At the r²SCAN+rVV10 level, the clean amorphous InGaZnO₄ surface after O-to-S exchange at 3.4 sites per nm² (A = 1.16 nm² per surface cell) (remark: one patch of a glass that a learned potential made) shows a mean Bader charge before the modification (surface In bonded to 2 S of the added atoms) of 1.84 e, a mean Bader charge after the modification (surface In bonded to 2 S of the added atoms) of 1.51 e, a mean length of the intact back bonds to O before the modification (surface In bonded to 2 S of the added atoms) of 2.184 Å and a mean length of the intact back bonds to O after the modification (surface In bonded to 2 S of the added atoms) of 2.185 Å.
At the r²SCAN + transition-state theory with r²SCAN vibrations level, Ni3Si [Pm-3m] (0.2 at.% excess Si) (remark: this method missed its lab check on diffusion in compounds; uses lower magnetic states in which it wasn't relaxed) shows a Arrhenius activation energy at 300 °C of the net-transport (not tracer) diffusivity of Si of 2.21 eV, a log10 of the net-transport (not tracer) diffusivity of Si in cm²/s at 100 °C of -33.4, a log10 of the net-transport (not tracer) diffusivity of Si in cm²/s at 300 °C of -23.0, a log10 of the net-transport (not tracer) diffusivity of Si in cm²/s at 400 °C of -20.1, a prefactor of the net-transport (not tracer) diffusivity of Si of 0.0003 cm²/s and an activation volume of the net-transport (not tracer) diffusivity of Si of 0.84 atomic volumes.
At the CCSD(T)//ωB97X-D3(BJ) level, the gas-phase dissociative electron attachment e⁻ + AgMe → Ag⁻ + CH3 (remark: not checked against measurements) shows a thermochemical threshold energy at 0 K of 0.57 eV.
According to rev-vdW-DF2, CHOH adsorbed on Ru(0001) precovered with 3.9 O per nm² (1.02 nm² cell) has a shortest bond from adsorbate C to surface Ru of 2.05 Å, a shortest bond from adsorbate O to surface Ru of 2.23 Å, a C-H bond length within the adsorbate of 1.10 Å, a C-O bond length within the adsorbate of 1.46 Å and a O-H bond length within the adsorbate of 0.98 Å.
At the r²SCAN+rVV10 with PBEsol's Born charges and ε∞ level, TiO₂ (structure type: anatase) (film orientation: (001), biaxial strain: +0.5%, space group: I41/amd, axes: ideal anatase cell with a ≤ b, single domain, fixed strain, 0 K) (remark: this method missed its lab check) shows a permittivity between fields of ±1 MV/cm (normal to the film) of 27.6, a polarization induced by 1 MV/cm (normal to the film) of 2.35 μC/cm² and an energy density stored at 1 MV/cm (normal to the film) of 1.16 J/cm³.
According to HSE06 at r²SCAN's lattice, a N_O-Hᵢ pair in monoclinic HfO₂ [#14] (charge 0, at a 3-fold site of O, C1 symmetry, local vibrational mode: the 2nd highest of 2, a bend or wag of H across its bond to N) has a harmonic wavenumber of 933 cm-1.
According to RPBE//rev-vdW-DF2, RuO₄ adsorbed on the CH₃-precovered Al-terminated RuAl(100) surface (6.5 CH₃/nm²) (lateral cell area: 1.07 nm²) (remark: the same calculation in rev-vdW-DF2 missed its lab check on clean surfaces; the surface itself rearranges; the layer rearranges into a higher form than its reference, and a lower one may exist) has an adsorption energy (negative if bound) of -3.40 eV and a change in adsorption energy from the clean surface (positive if weaker) of 2.84 eV.
According to rev-vdW-DF2, the band of the Si-H stretch of SiH bonded to three Si (2 modes per cell) at the reacting site before the step PH3(g) → PH2* + H* (at two bonded surface atoms (bare Si and bare Si)) on H-terminated Si(110) (apart from the reaction site) (A_cell = 1.3 nm²) has a mean length of the stretching bonds of 1.509 Å.
At the PBEsol (partly with r²SCAN force constants) + T-matrix and Boltzmann transport level, the point defect Si_N in GaN (gallium nitride) (charge state -1, free-carrier scattering neglected, defect concentration 1 × 10²⁰ cm⁻³, directionally averaged) (remark: the same calculation in r2SCAN missed its lab check on dopants that give free carriers; the defect's scattering is probably a little low; the change in the bonds probably reaches beyond the atoms calculated) shows a lattice thermal conductivity at 200 K of 172 W/(m K), a lattice thermal conductivity at 400 K of 90.5 W/(m K) and a lattice thermal conductivity at 600 K of 63.7 W/(m K).
According to ωB97M-V/SMD//B3LYP-D4, NH₂O⁻ attack on a Ge(SiH₃)(OH)₂-SiH₃ cluster representing SiGe with Ge–Si bond rupture in aqueous medium (associative pathway, 3 additional explicit waters, etchant concentration 1 mol/L) (remark: this method missed its lab check; ωB97M-V's barriers for Ge and SiGe are far above those from measured etch rates) has a gas-phase electronic part of the Gibbs energy barrier at 25 °C of 79.0 kJ/mol, a continuum solvation part of the Gibbs energy barrier at 25 °C of -6.5 kJ/mol, a zero-point part of the Gibbs energy barrier at 25 °C of -1.5 kJ/mol, a thermal enthalpy part of the Gibbs energy barrier at 25 °C of -2.2 kJ/mol and an entropic (-TΔS) part of the Gibbs energy barrier at 25 °C of 6.7 kJ/mol.
According to PBE0-D3(BJ) on r²SCAN+rVV10 geometries, the reaction Si-O + HF → Si-F + H-O of one molecule with one Si-O bond in OSG network (SiCOH) of composition Si₃₂C₁₆O₄₈H₃₂ whose bridging units are 25% CH₂ (avg. over 3 typical bond sites) (remark: the same calculation in r2SCAN+rVV10 missed its lab check on reaction energies; the glass is a bond-switching model) has a reaction energy (from the free gas and the empty glass, negative if favourable) of 0.48 eV.
According to r2SCAN, wurtzite AlN with 4.17% Y on the cation sublattice (0 GPa, one Al₄₆Y₂N₄₈ quasirandom supercell, spatially uniform +P to −P switching through P6_3/mmc) (remark: not checked against measurements) has a switching barrier of 233.8 meV per formula unit and an energy of the reversed state relative to the start, with the dopants left in place of 0.0 meV per formula unit.